First-principles data

| crystal | case | theory | remark | energy with respect to the energetically favoured geometry of site symmetry 3m [eV] | mean NN distance d<sub>NN</sub> of Br [Å] | shortest nearest-neighbour bond length at the bromine atom [Å] | longest bond distance from Br to its first coordination shell [Å] | Br off-centering distance [Å] | total spin moment per impurity [μ_B] |
|---|---|---|---|---|---|---|---|---|---|
| 2H-MoS2 (P63/mmc) with Br on 2.08% of the S sites (7.7×10²⁰ cm⁻³) | bulk layered crystal, periodic array of neutral dopants, at the undoped r2SCAN+rVV10 lattice, a competing form, site symmetry m | r2SCAN+rVV10 | not checked against measurements | -0.03 | 2.667 | 2.608 | 2.785 | 0.33 | 0.98 |